{"formula": "commensurately strained In0.5Ga0.5P on (001) GaAs", "case": "Ga atom (bonded to 2 P at 2.39 Å and 2 As at 2.45 Å; 0.7 Å into the GaAs from the interface) in a stack", "xc": "DFT-HSE06", "remark": "one small model of the interface; the alloy is an ordered stand-in", "ground-state intrinsic atomic orbital charge q_IAO of Ga [e]": 0.11}
{"formula": "all-amorphous Al2O3-on-In3GaZn2O8 stack", "case": "Ga atom (bonded to 3 O at 1.83 to 1.86 Å and 1 In at 2.71 Å; 1.8 Å from the defect's centre; 1.1 Å into the amorphous In3GaZn2O8 from the interface) at an O vacancy (charge 0; 0.1 Å into the amorphous In3GaZn2O8 from the interface) in a stack", "xc": "DFT-HSE06", "remark": "one small model of the interface; not converged with the cell's size", "ground-state intrinsic atomic orbital charge q_IAO of Ga [e]": 0.82}
{"formula": "all-amorphous SiO2-on-InGaZnO4 stack", "case": "Ga atom (bonded to 5 O at 1.83 to 2.17 Å; 6.5 Å into the amorphous InGaZnO4 from the interface) in a stack", "xc": "DFT-HSE06", "remark": "one small model of the interface", "ground-state intrinsic atomic orbital charge q_IAO of Ga [e]": 1.08}
{"formula": "non-crystalline Al2O3 on the (-201) plane of beta-phase Ga2O3", "case": "Ga atom (bonded to 4 O at 1.77 to 2.08 Å; 5.0 Å from the defect's centre; 0.1 Å into the β-Ga2O3 from the interface) at an O vacancy with added H (charge +3; 4.6 Å into the β-Ga2O3 from the interface) in a stack", "xc": "DFT-HSE06", "remark": "one small model of the interface; the glass has partly ordered; includes a wider rearrangement of the stack; atoms move off their sites; the passivant doesn't stay bonded at the defect", "ground-state intrinsic atomic orbital charge q_IAO of Ga [e]": 1.17}